Computed values

ωB97M-V/SMD//B3LYP-D4 predicts that the first transition state in the aqueous cleavage of the In-O bond of In(OH)2(H2O)-OGa(OH)2(H2O) (a cluster model of an oxide of In, Ga, Zn or Sn, such as IGZO or ITO) by HCl (3 further explicit waters, etchant at 1 mol/L, its parts already together, a path on which the metal first binds the new group; at this point: In-Cl forms) has a Wiberg bond index of the forming In–Cl bond of 0.27.